DFT results

Compound & Space group & Method & Remark & Result \\
\hline
BaCoAl4Si2 & P4/mmm & r2SCAN meta-GGA & - & colour CIELAB (L*) 77; colour CIELAB (a*) 2; colour CIELAB (b*) 1; colour CIELAB (C*) 2 \\
triclinic Cs$_5$Tl$_2$Br$_{12}$ & P-1, No. 2 & r2SCAN+rVV10 & - & volume 42.0 Å³/atom \\
monoclinic BaSc$_2$F$_8$ & C2, No. 5 & r2SCAN meta-GGA & - & mean Bader charge (Ba) 1.78 e; mean Bader charge (Sc) 2.25 e; mean Bader charge (F) -0.79 e \\
ZrTaGaC & P-6m2 & r2SCAN meta-GGA & - & interband ε2 (3 eV) 14; interband ε2 (5 eV) 10 \\
monoclinic CrNb$_4$C$_2$S$_4$ & P2/m, No. 10 & r2SCAN meta-GGA & - & magnetic moment 0.00 μB/atom \\
monoclinic Rb$_2$GaPu$_3$O$_{12}$ & C2/m, No. 12 & r2SCAN+U & - & formation energy -2.36 eV/atom \\
tetragonal RaCaGe & P4/nmm, No. 129 & r2SCAN meta-GGA & - & electrons per atom (filled shells, Ge 4s) 1.7; band centre from the valence band top (filled shells, Ge 4s) -7.07 eV; electrons per atom (filled shells, Ge 4p) 4.4; band centre from the valence band top (filled shells, Ge 4p) -0.82 eV \\
monoclinic Ba$_4$Pd$_2$Bi$_5$ & P2/m, No. 10 & r2SCAN+rVV10 & - & colour CIELAB (L*) 73; colour CIELAB (a*) 1; colour CIELAB (b*) -2; colour CIELAB (C*) 2 \\
rhombohedral Bi$_2$InSe$_4$ & R-3m, No. 166 & r2SCAN+rVV10 & - & plasma frequency 2.84 eV; rms Fermi velocity 3.09 ×10⁵ m/s; resistivity times mean free path 20.4 ×10⁻¹⁶ Ω m²; lowest plasma frequency 2.83 eV; highest plasma frequency 2.85 eV; resistivity times mean free path along best axis 19.4 ×10⁻¹⁶ Ω m² \\
trigonal EuAl$_2$Si$_2$ & P-3m1, No. 164 & r2SCAN meta-GGA & - & shear modulus 44.9 GPa; Young's modulus 110 GPa; Poisson ratio 0.22; density 4.06 g/cm³; hydrostatic bulk modulus 64.2 GPa; universal anisotropy index 0.34 \\
triclinic C$_{22}$H$_{18}$Cl$_2$N$_2$Pd & P-1, No. 2 & r2SCAN+rVV10 shifted to the HSE06 gap & - & refractive index at long wavelengths 1.83; electronic permittivity 3.35; refractive index at 589 nm 1.88; birefringence at long wavelengths 0.324; birefringence at 589 nm 0.366; Abbe number 21 \\
triclinic C$_8$H$_9$N$_3$O$_2$ & P-1, No. 2 & r2SCAN+rVV10 & - & mean Bader basin volume (C) 8.4 Å³; mean Bader basin volume (H) 5.9 Å³; mean Bader basin volume (O) 14.2 Å³; mean Bader basin volume (N) 13.8 Å³ \\
monoclinic Ba$_2$Pt$_6$SnSi & C2/m, No. 12 & r2SCAN meta-GGA & - & field gradient Vzz (Ba) 4.43 ×10²¹ V/m²; field gradient's asymmetry (Ba) 0.46; quadrupole coupling size (Ba) 25.3 MHz; highest NQR line (Ba) 13.1 MHz; field gradient Vzz (Sn) -16.8 ×10²¹ V/m²; field gradient's asymmetry (Sn) 0.22 \\
orthorhombic RbBeScSe$_3$ & Cmcm, No. 63 & r2SCAN+rVV10 & - & volume 24.8 Å³/atom \\
monoclinic YNiF$_5$ & C2/c, No. 15 & r2SCAN+U & - & hole mass (at 19° from a) 22 m_e \\
LaCuZn & Pmma & r2SCAN meta-GGA & metallic, and in good metals electrons carry most of the heat & bulk over shear modulus 3.69; longitudinal sound speed 3.51 km/s; transverse sound speed 1.57 km/s; mean sound speed 1.77 km/s; Debye temperature 189 K; minimum lattice thermal conductivity 0.48 W/(m K) \\
tetragonal SrHfTaIr$_2$ & I-4m2, No. 119 & r2SCAN meta-GGA & - & nearest neighbours (Hf–Ir) 2.64 Å; nearest neighbours (Ta–Ir) 2.64 Å; nearest neighbours (Sr–Ir) 3.45 Å \\
rhombohedral ScPd$_2$Zn$_9$ & R-3m, No. 166 & r2SCAN meta-GGA & - & nearest neighbours (Zn–Zn) 2.42 Å; nearest neighbours (Pd–Zn) 2.80 Å; nearest neighbours (Sc–Zn) 2.88 Å \\
tetragonal Pd$_{12}$ZnAl$_3$ & P4/mmm, No. 123 & r2SCAN meta-GGA & - & mean interband ε2 from 800 to 2500 nm 29 \\
rhombohedral Y$_3$Ni$_7$B$_2$ & R-3m, No. 166 & r2SCAN meta-GGA & - & colour CIELAB (L*) 78; colour CIELAB (a*) 1; colour CIELAB (b*) 2; colour CIELAB (C*) 2 \\
Ir2CuSn & Fm-3m & r2SCAN meta-GGA & - & permittivity at 633 nm (ε1) -1.0; permittivity at 633 nm (ε2) 19 \\
monoclinic NaCuMnTe$_3$ & P2$_1$/m, No. 11 & r2SCAN+rVV10 & - & nearest neighbours (Cu–Cu) 2.60 Å; nearest neighbours (Cu–Te) 2.61 Å; nearest neighbours (Mn–Te) 2.74 Å; nearest neighbours (Na–Te) 3.23 Å \\
cubic ScHfFe$_2$ & Fm-3m, No. 225 & r2SCAN meta-GGA & - & sizes of spin moments (with spin-orbit coupling, Fe) 2.00 μB \\
Y4CPS2 & P2/m & r2SCAN meta-GGA & - & band centre from the Fermi level (filled shells, S 3p) -4.75 eV \\